Calculated properties

compound  space group  system  functional  remark  result
La<sub>4</sub>AsPTe<sub>2</sub>  #25  biaxial ε<sub>∥</sub> = -1%, (001) plane  EV93  -  density of states within about 0.2 eV of the Fermi energy 0.391 states/eV per atom
Hg<sub>4</sub>CdSe<sub>3</sub>STe  #20  biaxial ε<sub>∥</sub> = -1%, (010) plane  DFT-PBEsol  -  cell volume per atom 28.9 Å³/atom
NiCo<sub>3</sub>Hf<sub>2</sub>Si<sub>4</sub>  #115  -  PET-OMat-S (machine-learned potential)  without LO-TO splitting  highest-frequency Γ mode without LO–TO splitting 508 cm-1
NbVO<sub>4</sub>  #35  parallel (FM) spin order  DFT-PBEsol  -  density of states within about 0.4 eV of the Fermi energy 0.527 states/eV per atom; spin polarization ratio near the Fermi energy 75.62 %; max. atomic spin moment m<sub>s</sub> 1.483 μB